Simulation summary

Task: estimate the r²SCAN result for cubic LiMgSn in F-43m.
Answer: magnetization M 0.00 μ_B/atom

Q: What does r²SCAN give for Gd2Ti2O7 in Fd-3m?
A: The magnetization M is 0.00 μ_B/atom.

Task: estimate the r²SCAN result for FeIr3 in Pm-3m.
Answer: magnetization M 0.00 μ_B/atom

Task: estimate the r²SCAN result for monoclinic La4SeBr5 in C2/m.
Answer: magnetization M 0.00 μ_B/atom

Task: estimate the r²SCAN result for orthorhombic Ca2Pd10H in Cmm2.
Answer: magnetization M 0.00 μ_B/atom

Q: What does r2SCAN+rVV10 give for rhombohedral CaTiO3 in R-3?
A: The magnetization M is 0.00 μ_B/atom.

Task: estimate the r²SCAN result for orthorhombic Zn2NCl in Pna21.
Answer: magnetization M 0.00 μ_B/atom

Task: estimate the r2SCANh result for Ga16BiAs11P4 in I-42m.
Answer: magnetization M 0.00 μ_B/atom

Q: What does r²SCAN give for Sc8OsIn23 in P4/mmm?
A: The magnetization M is 0.00 μ_B/atom.

Task: estimate the r2SCAN+D4 result for triclinic Bi7IrSb24S48 in P1.
Answer: magnetization M 0.00 μ_B/atom

Q: What does PBE0 give for rhombohedral SrHgHf7O16 in R3?
A: The magnetization M is 0.00 μ_B/atom.

Q: What does r²SCAN give for Li7Ba2NiN4 in Imm2 (remark: the magnetic order is undecided)?
A: The magnetization M is 0.07 μ_B/atom.

Task: estimate the r²SCAN result for YCuPb in P63mc.
Answer: magnetization M 0.00 μ_B/atom

Q: What does r2SCAN+rVV10 give for Cu2ZnSnS4 in I-42m?
A: The magnetization M is 0.00 μ_B/atom.

Task: estimate the r²SCAN result for cubic Ba2ZnTeO6 in Fm-3m.
Answer: magnetization M 0.00 μ_B/atom

Q: What does r²SCAN give for NaAg7Cr8Hf8S32 in Fmm2?
A: The magnetization M is 0.00 μ_B/atom.

Q: What does r2SCAN0 give for Ga7AlRh8F48 in R-3?
A: The magnetization M is 0.00 μ_B/atom.

Task: estimate the r2SCAN+rVV10 result for orthorhombic OsSi2 in Cmce.
Answer: magnetization M 0.00 μ_B/atom

Q: What does r2SCANh give for triclinic Zn8Ge4Si4SbP15 in P1?
A: The magnetization M is 0.00 μ_B/atom.

Task: estimate the GGA-PBEsol result for orthorhombic Zr4SiN2 in Cmcm.
Answer: magnetization M 0.00 μ_B/atom

Q: What does r²SCAN give for monoclinic Er3OS2F3 in Cc (remark: 4f moments left out)?
A: The magnetization M is 0.00 μ_B/atom.

Q: What does HSE06 give for thortveitite-type Mg2As2O7?
A: The magnetization M is 0.00 μ_B/atom.

Q: What does r²SCAN give for Li24RuNb7O32 in R3m (remark: the magnetic order is undecided)?
A: The magnetization M is 0.05 μ_B/atom.

Q: What does r²SCAN give for tetragonal Tb2PdAl4Ge2 in I4/mmm (remark: 4f moments left out)?
A: The magnetization M is 0.00 μ_B/atom.